Relaxed structures from a DFT study of an extra O atom in amorphous Ru50Zr50

They can include metastable forms, forms that only their symmetry keeps from distorting, and reference structures, such as a clean host or a free molecule. Many lattices were held, and may come from another functional. Learned potentials proposed many of the starting structures, and made any amorphous part.

A cell of the glass with one added O atom (1 O, 50 Ru and 50 Zr atoms), relaxed in r2SCAN:
101
Lattice="11.9944 0.0296 0.0868 0.0371 12.5412 0.1518 0.0894 0.1557 12.0236" pbc="T T T"
Ru 3.182 4.933 0.213
Zr 7.739 4.978 0.413
Ru 10.773 8.509 0.611
Zr 2.656 2.457 0.662
Zr 0.111 0.509 0.783
Ru 7.94 7.606 0.898
Zr 9.014 10.403 0.854
Zr 10.715 5.908 1.025
Ru 0.137 3.529 1.133
Zr 5.201 0.817 1.382
Ru 7.646 2.444 1.602
Zr 5.832 9.699 1.6
Ru 9.703 0.354 1.889
Zr 4.97 4.227 2.148
Ru 3.757 7.107 2.12
Ru 2.44 12.456 2.083
Zr 2.792 9.693 2.18
Zr 1.656 5.292 2.45
Ru 0.651 7.672 2.599
Zr 11.835 10.288 2.663
Ru 8.344 5.176 2.837
Zr 10.066 2.825 2.914
Zr 6.415 7.101 2.906
Zr 9.491 8.166 3.171
Ru 3.938 1.93 3.299
Zr 7.5 12.408 3.256
Ru 4.841 11.587 3.545
Zr 1.277 2.392 3.629
Ru 11.83 0.217 3.709
Ru 11.07 5.123 3.675
Ru 9.59 10.892 3.871
Ru 7.009 9.787 3.952
Zr 7.141 3.043 4.154
Ru 4.374 9.124 4.268
Zr 2.222 11.664 4.632
Ru 5.848 5.421 4.685
Zr 3.158 6.822 4.715
Ru 9.575 0.943 4.858
Ru 1.519 9.173 4.928
O 7.345 0.987 4.968
Zr 11.902 7.119 5.103
Zr 3.912 3.658 5.263
Zr 8.679 5.904 5.294
Zr 5.231 0.74 5.44
Ru 1.444 4.685 5.467
Ru 8.824 8.543 5.747
Ru 2.442 1.376 5.94
Zr 10.892 3.693 5.892
Zr 6.147 7.873 5.905
Zr 11.091 10.228 5.954
Zr 8.065 11.297 6.262
Zr 11.821 0.676 6.431
Zr 4.517 10.413 6.6
Ru 3.134 8.309 6.906
Zr 8.04 1.885 7.006
Zr 6.447 4.78 7.24
Ru 4.049 5.621 7.178
Ru 1.482 11.182 7.328
Ru 0.431 8.684 7.522
Ru 4.944 2.567 7.614
Ru 9.049 4.372 7.615
Zr 1.56 6.332 7.704
Ru 6.835 9.548 7.849
Zr 1.986 3.077 7.856
Zr 10.421 6.896 7.888
Ru 6.328 12.375 7.913
Zr 3.441 0.174 8.126
Ru 7.846 7.142 8.097
Ru 9.535 9.382 8.139
Ru 10.327 12.089 8.263
Ru 11.805 4.544 8.357
Zr 10.536 2.334 8.893
Zr 5.134 7.776 8.858
Zr 2.488 9.632 9.376
Ru 5.035 10.67 9.503
Ru 8.387 0.986 9.563
Zr 4.454 4.507 9.722
Zr 8.129 10.97 9.743
Zr 0.653 12.494 9.667
Zr 7.611 3.427 9.823
Ru 2.984 6.855 9.879
Zr 5.664 1.114 10.028
Ru 3.088 1.989 10.077
Ru 6.852 5.884 10.109
Zr 11.296 9.796 10.06
Ru 11.921 7.176 10.16
Ru 9.925 4.914 10.376
Ru 0.56 2.356 10.523
Zr 9.095 7.656 10.615
Zr 1.037 4.893 10.732
Ru 6.648 8.966 10.856
Ru 10.337 12.42 11.221
Zr 3.306 12.017 11.63
Ru 3.99 9.403 11.691
Ru 6.158 11.496 11.72
Ru 5.574 3.227 11.828
Zr 10.016 2.773 11.88
Zr 5.131 6.962 11.91
Ru 1.107 10.65 11.87
Ru 7.888 0.614 12.055
Zr 1.599 7.808 12.078

A cell of the glass after its guest was taken out (50 Ru and 50 Zr atoms), relaxed in r2SCAN:
100
Lattice="11.9944 0.0296 0.0868 0.0371 12.5412 0.1518 0.0894 0.1557 12.0236" pbc="T T T"
Ru 3.189 4.952 0.226
Zr 7.721 4.988 0.413
Ru 10.779 8.493 0.625
Zr 2.646 2.471 0.657
Zr 0.108 0.522 0.774
Zr 8.999 10.365 0.819
Ru 7.956 7.601 0.938
Zr 10.702 5.887 1.056
Ru 0.112 3.517 1.173
Zr 5.201 0.864 1.401
Ru 7.648 2.428 1.567
Zr 5.813 9.626 1.599
Ru 9.687 0.333 1.835
Zr 4.953 4.231 2.147
Ru 3.74 7.151 2.1
Ru 2.424 12.475 2.089
Zr 2.792 9.733 2.187
Zr 1.654 5.297 2.459
Ru 0.659 7.681 2.614
Zr 11.829 10.297 2.624
Ru 8.32 5.106 2.859
Zr 6.411 7.052 2.918
Zr 10.046 2.754 2.992
Zr 7.5 12.299 3.148
Zr 9.513 8.145 3.188
Ru 3.893 1.95 3.306
Ru 4.881 11.611 3.55
Zr 1.251 2.397 3.647
Ru 11.742 0.251 3.684
Ru 11.067 5.098 3.692
Ru 7.022 9.696 3.928
Ru 9.609 10.863 3.853
Zr 7.109 2.997 4.12
Ru 4.381 9.141 4.267
Zr 2.213 11.7 4.641
Ru 5.883 5.398 4.729
Zr 3.2 6.821 4.711
Ru 9.229 0.872 4.809
Ru 1.553 9.185 4.931
Zr 11.938 7.109 5.108
Zr 3.912 3.661 5.285
Zr 8.698 5.879 5.314
Zr 5.244 0.754 5.411
Ru 1.476 4.746 5.475
Ru 8.838 8.523 5.758
Zr 10.968 3.76 5.944
Zr 6.161 7.861 5.908
Zr 11.118 10.175 5.907
Ru 2.403 1.388 5.954
Zr 8.105 11.296 6.228
Zr 11.671 0.654 6.343
Zr 4.536 10.424 6.597
Ru 3.161 8.318 6.906
Zr 8.073 1.894 7.009
Ru 4.068 5.628 7.189
Zr 6.468 4.789 7.267
Ru 1.482 11.221 7.29
Ru 0.457 8.726 7.547
Ru 4.97 2.56 7.597
Ru 9.077 4.407 7.639
Zr 1.586 6.368 7.733
Ru 6.846 9.549 7.842
Ru 6.357 12.393 7.824
Zr 1.954 3.074 7.86
Zr 10.435 6.944 7.898
Zr 3.466 0.186 8.099
Ru 7.855 7.163 8.117
Ru 9.567 9.43 8.128
Ru 10.337 12.05 8.282
Ru 11.818 4.596 8.406
Zr 10.573 2.37 8.904
Zr 5.143 7.801 8.862
Zr 2.491 9.654 9.374
Ru 8.461 0.97 9.53
Ru 5.04 10.698 9.504
Zr 0.662 12.508 9.618
Zr 4.44 4.488 9.718
Zr 7.608 3.39 9.847
Zr 8.062 10.97 9.75
Ru 3.004 6.871 9.901
Zr 5.682 1.067 9.998
Ru 3.112 1.968 10.059
Ru 6.84 5.837 10.07
Zr 11.28 9.806 10.116
Ru 11.929 7.184 10.18
Ru 9.907 4.939 10.407
Ru 0.581 2.361 10.536
Zr 9.085 7.653 10.636
Zr 1.034 4.904 10.776
Ru 6.65 8.972 10.861
Ru 10.345 12.389 11.22
Zr 3.31 12.043 11.624
Ru 3.992 9.415 11.684
Ru 5.543 3.205 11.811
Ru 6.155 11.502 11.774
Zr 10.026 2.793 11.902
Zr 5.144 6.959 11.904
Ru 1.115 10.665 11.86
Ru 7.881 0.623 11.993
Zr 1.613 7.827 12.097

A cell of the glass with one added O atom (1 O, 50 Ru and 50 Zr atoms), relaxed in r2SCAN:
101
Lattice="11.9785 0.0909 -0.1295 0.0924 11.9034 -0.103 -0.129 -0.1055 12.6484" pbc="T T T"
Zr 8.078 2.654 -0.093
Ru 2.702 1.253 0.139
Ru 10.506 3.5 0.276
Ru 0.843 5.041 0.65
Ru 9.896 0.636 0.759
Zr 4.372 9.186 0.924
Ru 6.47 7.254 1.049
Zr 1.138 8.14 1
Ru 3.366 6.488 1.127
Ru 2.087 10.839 1.065
Zr 7.534 11.622 1.145
Zr 8.769 5.343 1.257
Zr 8.943 8.561 1.414
Zr 0.273 1.488 1.622
Zr 5.58 4.822 1.556
Zr 2.821 3.377 1.763
Zr 4.274 0.386 2.007
Zr 11.121 10.526 2.275
Ru 11.133 7.165 2.351
Ru 6.117 2.454 2.52
Ru 6.596 9.602 2.546
Zr 11.436 4.304 2.792
Zr 8.918 2.214 2.854
Ru 2.718 8.787 3.068
Zr 1.881 5.94 3.258
Ru 7.5 7.093 3.514
Zr 4.922 7.168 3.526
Ru 8.925 11.219 3.492
Ru 1.365 2.436 3.808
Zr 1.858 11.5 3.778
Ru 9.326 5.6 3.858
O 4.093 0.154 4.071
Ru 4.304 4.629 4.059
Zr 6.532 0.499 4.214
Zr 9.531 8.45 4.44
Zr 4.495 10.081 4.519
Zr 0.596 8.408 4.556
Zr 6.992 4.244 4.702
Zr 11.091 1.437 4.911
Zr 3.822 2.122 4.883
Ru 11.501 10.755 4.887
Ru 11.675 6.168 5.119
Ru 6.892 9.358 5.116
Ru 10.193 3.827 5.302
Ru 2.985 6.971 5.418
Ru 8.325 1.659 5.708
Zr 1.312 4.021 5.883
Ru 6.293 6.695 5.913
Ru 2.389 9.762 5.928
Ru 1.408 0.726 6.237
Zr 8.956 10.919 6.219
Ru 6.142 11.479 6.622
Zr 4.281 5.077 6.819
Zr 9.294 6.057 6.809
Zr 4.549 8.384 7.139
Ru 10.755 8.42 7.103
Zr 6.098 2.244 7.179
Ru 8.097 8.336 7.183
Ru 3.432 2.449 7.519
Zr 0.382 10.38 7.52
Ru 10.607 0.636 7.553
Ru 11.551 4.648 7.639
Zr 1.348 6.939 7.569
Zr 3.514 11.638 7.561
Zr 9.422 2.972 7.738
Ru 7.05 4.623 7.722
Ru 8.037 0.58 8.395
Zr 0.693 2.111 8.366
Zr 6.881 10.05 8.594
Ru 2.452 9.247 8.826
Ru 2.189 4.284 8.945
Zr 6.574 6.844 8.912
Ru 11.256 6.56 9.2
Ru 3.602 6.758 9.207
Zr 9.793 10.59 9.418
Ru 9.255 7.973 9.539
Zr 4.996 3.993 9.701
Zr 5.505 0.59 9.807
Ru 0.446 -0.053 9.948
Ru 7.309 2.572 9.9
Ru 4.895 9.113 10.005
Ru 3.231 1.755 10.132
Zr 8.765 4.848 10.185
Zr 0.217 8.682 10.162
Ru 11.292 4.232 10.424
Zr 10.161 1.664 10.547
Zr 2.908 10.998 10.855
Zr 1.666 5.947 10.999
Ru 7.963 0.046 11.194
Zr 1.112 2.739 11.447
Ru 2.572 8.36 11.436
Zr 4.808 6.723 11.552
Zr 6.933 9.295 11.588
Ru 8.125 6.945 11.653
Ru 6.589 4.76 11.837
Ru 3.471 4.14 11.959
Ru 9.623 9.696 11.972
Zr 11.866 11.104 12
Zr 10.703 6.669 12.052
Ru 5.204 11.294 12.185
Zr 5.116 2.12 12.391

A cell of the glass after its guest was taken out (50 Ru and 50 Zr atoms), relaxed in r2SCAN:
100
Lattice="11.9785 0.0909 -0.1295 0.0924 11.9034 -0.103 -0.129 -0.1055 12.6484" pbc="T T T"
Zr 8.067 2.674 -0.09
Ru 2.719 1.279 0.168
Ru 10.517 3.503 0.274
Ru 9.861 0.627 0.722
Ru 0.839 5.051 0.654
Zr 4.384 9.2 0.937
Ru 6.464 7.287 1.046
Zr 1.15 8.17 1.029
Ru 2.146 10.817 0.985
Ru 3.374 6.517 1.12
Zr 7.465 11.641 1.126
Zr 8.8 5.352 1.233
Zr 8.887 8.586 1.403
Zr 0.27 1.486 1.591
Zr 5.594 4.863 1.629
Zr 2.834 3.403 1.784
Zr 4.204 0.415 2.155
Zr 11.048 10.509 2.241
Ru 11.091 7.167 2.344
Ru 6.056 2.443 2.574
Ru 6.547 9.647 2.587
Zr 8.966 2.185 2.823
Zr 11.472 4.275 2.811
Ru 2.758 8.801 3.114
Zr 1.881 5.971 3.233
Ru 7.472 6.969 3.471
Ru 8.941 11.21 3.468
Zr 4.903 7.254 3.615
Zr 1.759 11.406 3.67
Ru 1.456 2.32 3.765
Ru 9.353 5.586 3.85
Ru 4.296 4.583 4.11
Zr 6.62 0.545 4.211
Zr 9.448 8.445 4.431
Zr 0.554 8.397 4.556
Zr 4.51 10.328 4.566
Zr 6.993 4.232 4.697
Zr 11.145 1.473 4.935
Zr 3.876 1.975 4.931
Ru 11.469 10.755 4.868
Ru 11.711 6.134 5.095
Ru 6.839 9.282 5.096
Ru 10.198 3.836 5.314
Ru 2.915 6.905 5.433
Ru 8.381 1.68 5.736
Zr 1.368 3.973 5.832
Ru 6.371 6.667 5.932
Ru 2.407 9.76 5.891
Ru 1.472 0.687 6.188
Zr 8.929 10.924 6.221
Ru 6.104 11.572 6.55
Zr 4.296 5.058 6.828
Zr 9.346 6.065 6.824
Zr 4.559 8.364 7.033
Ru 10.779 8.438 7.063
Zr 6.137 2.288 7.215
Ru 8.124 8.351 7.195
Ru 10.628 0.635 7.546
Ru 3.464 2.434 7.548
Zr 0.4 10.394 7.491
Ru 11.596 4.616 7.621
Zr 1.309 6.912 7.562
Zr 3.524 11.621 7.561
Ru 7.096 4.645 7.744
Zr 9.442 2.979 7.776
Zr 0.728 2.079 8.341
Ru 8.053 0.573 8.399
Zr 6.846 10.068 8.526
Ru 2.467 9.199 8.778
Zr 6.558 6.849 8.917
Ru 2.202 4.276 8.962
Ru 11.265 6.544 9.195
Ru 3.647 6.758 9.186
Zr 9.78 10.583 9.407
Ru 9.265 7.957 9.535
Zr 4.991 3.987 9.739
Zr 5.508 0.571 9.837
Ru 7.315 2.572 9.916
Ru 0.381 -0.067 9.957
Ru 4.868 9.156 9.963
Zr 0.225 8.69 10.13
Ru 3.253 1.755 10.161
Zr 8.77 4.855 10.219
Ru 11.299 4.232 10.416
Zr 10.159 1.66 10.569
Zr 2.848 11.009 10.814
Zr 1.678 5.956 11
Ru 7.908 0.039 11.207
Ru 2.565 8.373 11.425
Zr 1.121 2.749 11.456
Zr 4.811 6.74 11.558
Ru 8.104 6.967 11.64
Zr 6.884 9.332 11.551
Ru 6.573 4.77 11.873
Ru 9.584 9.698 11.945
Ru 3.474 4.143 11.992
Zr 11.856 11.072 12.007
Zr 10.713 6.715 12.056
Ru 5.093 11.307 12.239
Zr 5.112 2.105 12.469

A cell of the glass after its guest was taken out (50 Ru and 50 Zr atoms), relaxed in r2SCAN:
100
Lattice="11.9785 0.0909 -0.1295 0.0924 11.9034 -0.103 -0.129 -0.1055 12.6484" pbc="T T T"
Zr 8.064 2.676 -0.109
Ru 2.727 1.273 0.199
Ru 10.512 3.512 0.263
Ru 9.868 0.63 0.664
Ru 0.857 5.042 0.654
Zr 4.411 9.211 0.941
Zr 1.161 8.162 1.034
Ru 2.149 10.81 0.984
Ru 3.383 6.509 1.113
Ru 6.466 7.284 1.076
Zr 7.472 11.627 1.114
Zr 8.781 5.349 1.253
Zr 8.864 8.586 1.408
Zr 0.277 1.483 1.593
Zr 5.578 4.851 1.642
Zr 2.859 3.383 1.799
Zr 4.246 0.407 2.17
Zr 11.04 10.511 2.212
Ru 11.089 7.173 2.331
Ru 6.079 2.435 2.592
Ru 6.545 9.667 2.62
Zr 8.982 2.175 2.8
Zr 11.49 4.273 2.791
Ru 2.774 8.78 3.114
Zr 1.908 5.951 3.231
Ru 7.479 6.998 3.519
Ru 8.955 11.203 3.458
Zr 4.91 7.258 3.616
Zr 1.762 11.368 3.641
Ru 1.471 2.323 3.748
Ru 9.383 5.6 3.856
Zr 6.664 0.531 4.238
Ru 4.319 4.539 4.158
Zr 9.445 8.461 4.441
Zr 0.55 8.382 4.524
Zr 4.496 10.362 4.641
Zr 7.027 4.296 4.658
Ru 11.467 10.743 4.849
Zr 11.185 1.472 4.903
Zr 3.887 1.859 5.008
Ru 11.734 6.131 5.084
Ru 6.807 9.332 5.147
Ru 10.236 3.856 5.311
Ru 2.931 6.863 5.439
Ru 8.501 1.707 5.667
Zr 1.407 3.949 5.827
Ru 2.367 9.703 5.896
Ru 6.321 6.672 5.956
Ru 1.459 0.659 6.155
Zr 8.917 10.948 6.218
Ru 5.745 11.87 6.538
Zr 9.36 6.077 6.817
Zr 4.27 5.017 6.864
Zr 4.506 8.329 7.051
Ru 10.757 8.416 7.056
Zr 6.32 2.433 7.182
Ru 8.105 8.366 7.226
Ru 10.639 0.635 7.546
Zr 0.347 10.361 7.488
Ru 3.648 2.337 7.563
Ru 11.64 4.599 7.604
Zr 1.303 6.897 7.554
Zr 3.363 11.535 7.66
Zr 9.503 3.001 7.774
Ru 7.138 4.767 7.779
Zr 0.784 2.046 8.331
Ru 8.058 0.602 8.366
Zr 6.773 10.148 8.385
Ru 2.402 9.149 8.811
Ru 2.216 4.224 8.956
Zr 6.558 6.927 8.968
Ru 11.255 6.522 9.182
Ru 3.634 6.719 9.206
Zr 9.731 10.567 9.411
Ru 9.264 7.95 9.558
Zr 5.469 0.64 9.739
Zr 4.972 3.985 9.741
Ru 0.499 11.813 9.845
Ru 7.305 2.61 9.891
Ru 4.866 9.152 9.91
Ru 3.199 1.715 10.186
Zr 8.77 4.876 10.234
Zr 0.187 8.666 10.152
Ru 11.306 4.231 10.415
Zr 10.157 1.66 10.537
Zr 2.857 10.972 10.864
Zr 1.683 5.943 11.002
Ru 7.859 0.064 11.175
Ru 2.571 8.351 11.438
Zr 1.107 2.73 11.465
Zr 6.893 9.363 11.483
Zr 4.818 6.742 11.572
Ru 8.092 6.976 11.673
Ru 6.565 4.767 11.888
Ru 3.464 4.127 11.985
Ru 9.571 9.7 11.951
Zr 11.852 11.084 11.988
Zr 10.713 6.691 12.082
Ru 5.11 11.324 12.224
Zr 5.116 2.09 12.451

A cell of the glass with one added O atom (1 O, 50 Ru and 50 Zr atoms), relaxed in r2SCAN:
101
Lattice="11.9785 0.0909 -0.1295 0.0924 11.9034 -0.103 -0.129 -0.1055 12.6484" pbc="T T T"
Zr 8.066 2.684 -0.106
Ru 2.727 1.292 0.203
Ru 10.513 3.524 0.261
Ru 0.84 5.086 0.631
Ru 9.867 0.634 0.669
Zr 4.434 9.196 0.933
Zr 1.223 8.2 0.952
Ru 2.19 10.828 1.016
Ru 3.403 6.491 1.116
Ru 6.452 7.26 1.092
Zr 7.469 11.615 1.106
Zr 8.78 5.37 1.254
Zr 8.749 8.604 1.47
Zr 0.249 1.504 1.602
Zr 5.578 4.838 1.647
Zr 2.845 3.39 1.794
Zr 4.249 0.403 2.167
Zr 11 10.482 2.245
Ru 11.053 7.193 2.332
Ru 6.083 2.439 2.582
Ru 6.491 9.688 2.658
Zr 8.967 2.219 2.805
Zr 11.485 4.298 2.781
Ru 2.816 8.785 3.113
Zr 1.903 5.964 3.206
Ru 8.933 11.192 3.472
Ru 7.479 6.996 3.559
Zr 4.909 7.254 3.622
Zr 1.757 11.381 3.639
Ru 1.466 2.32 3.746
Ru 9.384 5.573 3.863
Ru 4.309 4.536 4.144
Zr 6.662 0.564 4.235
Zr 0.568 8.383 4.491
Zr 9.469 8.435 4.465
Zr 4.49 10.386 4.64
Zr 7.033 4.292 4.669
Ru 11.463 10.73 4.844
Zr 11.179 1.461 4.889
Zr 3.885 1.872 5.007
Ru 11.735 6.138 5.09
Ru 6.808 9.332 5.172
Ru 10.269 3.843 5.336
Ru 2.906 6.844 5.433
Ru 8.515 1.711 5.672
Zr 1.401 3.952 5.827
Ru 2.364 9.705 5.89
Ru 6.337 6.668 5.967
Ru 1.455 0.659 6.164
Zr 8.92 10.954 6.203
Ru 5.749 11.883 6.529
Zr 9.384 6.061 6.825
Zr 4.27 5.008 6.854
Zr 4.503 8.32 7.013
Ru 10.766 8.417 7.057
Zr 6.333 2.436 7.186
Ru 8.125 8.354 7.209
Ru 10.641 0.63 7.544
Zr 1.286 6.897 7.545
Zr 0.351 10.364 7.478
Ru 3.646 2.326 7.563
Ru 11.673 4.602 7.642
Zr 3.374 11.528 7.653
Zr 9.52 3.006 7.791
Ru 7.16 4.758 7.777
Zr 6.779 10.136 8.343
Ru 8.069 0.612 8.37
Zr 0.785 2.011 8.352
Ru 2.413 9.119 8.795
Zr 6.542 6.917 8.947
Ru 2.238 4.202 8.958
Ru 11.245 6.537 9.212
Ru 3.674 6.687 9.168
Zr 9.711 10.577 9.394
Ru 9.22 7.965 9.542
Zr 5.482 0.627 9.727
Zr 4.981 3.964 9.734
Ru 4.865 9.161 9.832
Ru 7.313 2.62 9.893
Ru 0.459 11.716 9.869
Ru 3.204 1.701 10.183
Zr 8.791 4.901 10.245
Zr 0.209 8.667 10.151
Ru 11.305 4.226 10.423
Zr 10.156 1.654 10.557
Zr 2.843 10.971 10.87
Zr 1.695 5.936 10.969
Ru 7.836 0.066 11.18
Ru 2.74 8.308 11.395
Zr 6.851 9.352 11.437
Zr 1.11 2.74 11.469
Zr 4.841 6.701 11.571
Ru 8.062 6.984 11.666
Ru 6.576 4.754 11.89
Ru 3.466 4.117 11.972
O 11.473 8.88 12.05
Zr 11.872 11.057 12.042
Zr 10.702 6.827 12.118
Ru 9.42 9.768 12.059
Ru 5.095 11.326 12.209
Zr 5.119 2.081 12.437

A cell of the glass with one added O atom (1 O, 50 Ru and 50 Zr atoms), relaxed in r2SCAN:
101
Lattice="11.9728 0.0445 0.1348 0.0489 12.4538 0.1073 0.1389 0.1092 12.2184" pbc="T T T"
Ru 2.708 5.142 0.093
Zr 0.141 5.907 0.179
Zr 10.339 0.13 0.547
Ru 4.038 0.251 0.688
Ru 7.296 9.128 0.718
Ru 0.604 3.176 0.815
Zr 9.317 7.194 0.798
Ru 7.616 12.053 0.93
Zr 1.276 0.678 1.249
Zr 3.637 2.766 1.523
Ru 4.701 8.695 1.46
Ru 8.655 1.945 1.621
Zr 7.482 4.206 1.574
Zr 11.984 8.728 1.775
Zr 2.664 10.437 1.932
Zr 4.278 5.86 2.083
Ru 2.089 7.393 2.265
Ru 6.024 1.707 2.37
Zr 8.929 10.34 2.411
O 6.391 5.774 2.468
Zr 5.669 11.363 2.54
Zr 10.563 3.805 2.641
Ru 11.701 11.11 2.676
Ru 11.021 6.423 2.794
Zr 1.503 4.775 2.905
Ru 10.72 1.166 3.001
Zr 7.066 7.726 2.979
Ru 3.329 0.632 3.377
Ru 1.12 2.378 3.709
Ru 3.617 3.338 3.984
Zr 8.059 0.325 4.089
Zr 4.132 8.386 4.08
Ru 10.585 8.914 4.078
Ru 8.507 3.242 4.412
Ru 1.629 9.583 4.432
Zr 6.164 4.788 4.475
Zr 0.929 12.189 4.459
Ru 6.418 10.127 4.557
Ru 3.58 6.031 4.796
Zr 0.584 7.151 4.783
Zr 5.336 1.471 4.934
Zr 9.197 6.197 4.878
Ru 10.26 11.65 4.914
Ru 11.381 4.736 5.253
Zr 3.84 11.202 5.281
Ru 6.497 7.366 5.405
Zr 10.721 2.092 5.57
Zr 8.576 9.487 5.625
Zr 1.913 4.551 6.063
Zr 2.427 1.472 6.279
Ru 4.703 3.701 6.363
Ru 6.537 11.876 6.521
Zr 11.601 9.946 6.571
Zr 7.529 2.319 6.756
Zr 2.768 8.505 6.794
Ru 10.64 7.339 6.883
Ru 5.488 9.199 6.922
Ru 7.187 4.929 6.989
Ru 11.926 0.286 7.076
Zr 4.879 6.256 7.358
Ru 1.898 10.892 7.43
Zr 9.162 11.938 7.426
Zr 9.742 4.515 7.554
Ru 4.647 1.409 7.688
Zr 8.077 7.497 7.75
Ru 0.183 5.536 7.848
Ru 9.661 1.835 8.293
Ru 2.769 3.552 8.323
Zr 0.201 2.638 8.422
Zr 4.393 11.215 8.399
Ru 7.355 10.264 8.632
Ru 9.971 9.462 8.675
Ru 2.151 0.703 8.776
Zr 6.864 0.483 9.18
Zr 5.437 3.554 9.216
Ru 3.208 8.744 9.314
Zr 0.661 8.869 9.302
Ru 7.048 5.866 9.376
Zr 2.228 6.023 9.394
Ru 7.961 3.366 9.584
Zr 5.763 8.465 9.61
Zr 11.386 11.953 9.666
Zr 10.471 6.453 9.909
Ru 4.554 0.731 10.409
Ru 0.471 4.314 10.438
Ru 4.551 6.135 10.387
Ru 8.31 7.92 10.541
Ru 9.005 0.903 10.722
Zr 2.673 2.658 10.835
Zr 2.396 11.429 10.796
Ru 0.363 1.382 11.025
Zr 8.817 10.547 10.958
Ru 10.971 8.66 11.356
Ru 8.404 5.243 11.471
Zr 10.155 3.296 11.552
Zr 5.561 10.905 11.655
Zr 6.644 1.917 11.874
Zr 3.03 8.044 11.921
Ru 0.304 10.715 11.871
Ru 5.47 4.197 11.985
Zr 6.344 6.829 12.147

A cell of the glass after its guest was taken out (50 Ru and 50 Zr atoms), relaxed in r2SCAN:
100
Lattice="11.9728 0.0445 0.1348 0.0489 12.4538 0.1073 0.1389 0.1092 12.2184" pbc="T T T"
Ru 2.699 5.173 0.108
Zr 0.152 5.924 0.164
Zr 10.324 0.196 0.535
Ru 4.046 0.275 0.702
Ru 7.337 9.179 0.685
Ru 0.62 3.18 0.798
Zr 9.303 7.187 0.806
Ru 7.607 12.113 0.936
Zr 1.268 0.684 1.247
Ru 4.741 8.659 1.474
Ru 8.628 2.057 1.62
Zr 3.63 2.775 1.551
Zr 7.53 4.369 1.715
Zr 11.997 8.72 1.791
Zr 2.665 10.443 1.943
Zr 4.345 5.853 2.072
Ru 2.111 7.377 2.255
Ru 6.034 1.779 2.409
Zr 8.951 10.374 2.392
Zr 5.668 11.405 2.537
Zr 10.607 3.766 2.641
Ru 11.679 11.114 2.658
Ru 11.038 6.393 2.774
Zr 1.532 4.779 2.902
Zr 7.059 7.794 2.932
Ru 10.68 1.142 3.01
Ru 3.314 0.606 3.38
Ru 1.101 2.372 3.71
Ru 3.566 3.282 4.029
Zr 8.06 0.337 4.081
Zr 4.119 8.348 4.079
Ru 10.571 8.898 4.053
Ru 8.501 3.227 4.402
Ru 1.621 9.553 4.408
Zr 6.088 4.643 4.495
Ru 6.412 10.106 4.514
Zr 0.916 12.166 4.453
Ru 3.574 5.992 4.789
Zr 9.14 6.145 4.787
Zr 0.567 7.123 4.783
Ru 10.247 11.625 4.923
Zr 5.315 1.418 4.965
Ru 11.361 4.726 5.249
Ru 6.45 7.298 5.305
Zr 3.828 11.164 5.281
Zr 10.73 2.081 5.572
Zr 8.563 9.479 5.597
Zr 1.9 4.532 6.073
Zr 2.407 1.434 6.291
Ru 4.711 3.682 6.409
Ru 6.527 11.848 6.52
Zr 11.596 9.924 6.558
Zr 7.523 2.309 6.772
Zr 2.766 8.482 6.792
Ru 7.203 4.928 6.933
Ru 10.625 7.33 6.856
Ru 5.505 9.161 6.882
Ru 11.919 0.262 7.082
Zr 4.891 6.27 7.342
Ru 1.901 10.873 7.43
Zr 9.156 11.924 7.432
Zr 9.745 4.523 7.512
Ru 4.64 1.416 7.717
Zr 8.079 7.492 7.703
Ru 0.19 5.544 7.848
Ru 9.658 1.829 8.292
Ru 2.765 3.519 8.332
Zr 0.19 2.628 8.428
Zr 4.398 11.214 8.395
Ru 7.364 10.261 8.62
Ru 9.981 9.456 8.671
Ru 2.158 0.682 8.793
Zr 6.858 0.505 9.207
Zr 5.436 3.602 9.27
Ru 7.08 5.877 9.34
Ru 3.221 8.719 9.305
Zr 0.664 8.833 9.295
Zr 2.261 5.999 9.4
Ru 7.965 3.389 9.569
Zr 5.781 8.475 9.579
Zr 11.4 11.93 9.669
Zr 10.459 6.432 9.896
Ru 4.565 0.752 10.426
Ru 0.472 4.322 10.428
Ru 4.574 6.127 10.419
Ru 8.344 7.92 10.504
Ru 9.001 0.931 10.718
Zr 2.67 2.648 10.848
Zr 2.398 11.422 10.812
Zr 8.832 10.568 10.944
Ru 0.361 1.387 11.02
Ru 10.973 8.65 11.347
Zr 10.146 3.341 11.544
Ru 8.348 5.237 11.497
Zr 5.57 10.922 11.661
Zr 6.665 2.016 11.911
Zr 3.046 8.052 11.926
Ru 0.28 10.71 11.87
Zr 6.37 6.919 12.126
Ru 5.507 4.321 12.212
